Within PET-OMat-S (machine-learned potential), HfZr₂Zn₃ (P4/mmm, tetragonal) is found to have a bulk modulus B0 of 108 GPa.
ordered Ca₀.₂Sr₀.₈ (R3̄m, rhombohedral) was studied in DFT-PBEsol, where its bulk modulus B0 equals 13 GPa.
Within SOGGA, LiSnAs (R-3m) is found to have a bulk modulus B0 of 47 GPa.
LaScNiCu (Amm2) was studied in DFT-PBEsol, where its bulk modulus B0 equals 65 GPa.
Zr₄C₂SSe (P6̄m2, hexagonal) was studied in MACE-MPA-0 (machine-learned potential), where its bulk modulus B0 equals 162 GPa.
Within DFT-r2SCAN, cubic RuTe₂ is found to have a bulk modulus B0 of 121 GPa.
CaMgGe (P6₃/mmc, hexagonal) was studied in DFT-PBEsol, where its bulk modulus B0 equals 45 GPa.
ScCu₃Al₂O₆ (P3̄m1, trigonal) was studied in DFT-PBEsol, where its bulk modulus B0 equals 166 GPa.
Within DFT-PBEsol, La₂Br₄ICl (Amm2, orthorhombic) is found to have a bulk modulus B0 of 14 GPa.
Within DFT-r2SCAN, RbK₃I₄Br₂Cl₂ (P1, triclinic) is found to have a bulk modulus B0 of 11 GPa.
Mg3GeO (Pm-3m) was studied in SevenNet-0 (machine-learned potential), where its bulk modulus B0 equals 74 GPa.
Co₄HfZrSi₄ (Cmmm, orthorhombic) was studied in DFT-PBEsol, where its bulk modulus B0 equals 203 GPa.
Within PET-MAD-S 1.6 (machine-learned potential), CsZnSb (P6₃/mmc, hexagonal) is found to have a bulk modulus B0 of 25 GPa.
Within PET-OMAD-S (machine-learned potential), NbZn₂Al₃ (P4/mmm, tetragonal) is found to have a bulk modulus B0 of 96 GPa.
TaNb₃AsP₃ (Cm, monoclinic) was studied in PET-OMat-S (machine-learned potential), where its bulk modulus B0 equals 183 GPa.
Within SevenNet-l3i5 (machine-learned potential), InAsS3Se (P1) is found to have a bulk modulus B0 of 12 GPa.
Within DFT-PBEsol, ZrPdAl (P6₃/mmc, hexagonal) is found to have a bulk modulus B0 of 143 GPa.
Within DFT-PBEsol, Ga₈P₄As₃Sb (P3m1, trigonal) is found to have a bulk modulus B0 of 72 GPa.
Within PET-OMAD-S (machine-learned potential), LiCa₂NTe (P4/mmm, tetragonal) is found to have a bulk modulus B0 of 56 GPa.
antiperovskite La3InN (Pm-3m) was studied in DFT-PBEsol, where its bulk modulus B0 equals 72 GPa.
VZrTa2Ge2 (I4mm) was studied in DFT-PBEsol, where its bulk modulus B0 equals 164 GPa.
In₂AsPSe₈ (P1, triclinic) was studied in PET-MAD-S 1.6+D3(BJ) (machine-learned potential), where its bulk modulus B0 equals 17 GPa.
WZrSi₂ (P2₁/m, monoclinic) was studied in DFT-PBEsol, where its bulk modulus B0 equals 187 GPa.
Within PET-MAD-S 1.6 (machine-learned potential), CaHfGa (P4/nmm) is found to have a bulk modulus B0 of 54 GPa.
ordered Ti₃In₀.₅Ga₀.₅ (P6̄m2, hexagonal) was studied in MACE-MPA-0 (machine-learned potential), where its bulk modulus B0 equals 119 GPa.
Within DFT-PBEsol, In₂GaAlP₃Sb (Cm, monoclinic) is found to have a bulk modulus B0 of 66 GPa.
Within PET-OMat-S (machine-learned potential), ZrPdGa (P-6m2) is found to have a bulk modulus B0 of 117 GPa.
Within DFT-HSE06, ZrPt₅Sb (P4/mmm, tetragonal) is found to have a bulk modulus B0 of 198 GPa.
Within DFT-PBEsol, Ta₄Re (R3̄m, rhombohedral) is found to have a bulk modulus B0 of 241 GPa.
Within PET-OMAD-S (machine-learned potential), Ti₃AlN₄ (Pm3̄m, cubic) is found to have a bulk modulus B0 of 283 GPa.
NbMo3 (P4/mmm) was studied in PET-OMAD-S (machine-learned potential), where its bulk modulus B0 equals 233 GPa.
Al₃P₂As (Pmn2₁, orthorhombic) was studied in DFT-r2SCAN, where its bulk modulus B0 equals 86 GPa.